DFT results

YScAlN3 (Imm2), +2.4% axial strain in the [001] direction; GGA-PBEsol; maximum first-shell Y–neighbour separation r_max: 2.397 angstrom; average strain perpendicular to the loading direction: -0.506 %